Computed values

rhodium aluminide (Pm-3m), free-standing (110) slab, 1.05 nm thick,, 5 atomic layers thick, top surface covered by an ordered chlorine overlayer at 8 atoms nm⁻²
functional: DFT (r2SCAN)
adsorbate height h_Cl measured from the film's topmost atom: 1.77 Å
shortest Cl–Al adsorbate–substrate distance: 2.44 Å
shortest Cl–Rh adsorbate–substrate distance: 2.50 Å
shortest distance from adsorbed Cl to Cl: 2.98 Å

elemental ruthenium (P63/mmc), free-standing (10-10) slab, 0.7 nm thick,, 6 atomic layers thick, both surfaces Ru-terminated and cut 0.78 Å above the subsurface layer, top surface covered by an ordered Cl overlayer of 8.7 atoms nm⁻²
functional: DFT (r2SCAN)
remark: magnetic here, unlike the bulk, perhaps spuriously
adsorbate height h_Cl measured from the film's topmost atom: 1.94 Å
shortest Cl–Ru adsorbate–substrate distance: 2.36 Å
shortest distance from adsorbed Cl to Cl: 2.71 Å

Mo (Im-3m), free-standing 0.67 nm thick (110) film, 3 atomic layers, with 7.1 Cl atoms/nm² adsorbed in an ordered layer on the top face
functional: DFT (r2SCAN)
adsorbate height h_Cl measured from the film's topmost atom: 1.85 Å
shortest Cl–Mo adsorbate–substrate distance: 2.46 Å

moly disilicide (I4/mmm), free-standing (110) slab, 0.68 nm thick,, 3 atomic layers thick, top surface covered by an ordered chlorine overlayer at 5.6 atoms nm⁻²
functional: DFT (r2SCAN)
adsorbate height h_Cl measured from the film's topmost atom: 2.37 Å
shortest Cl–Mo adsorbate–substrate distance: 2.37 Å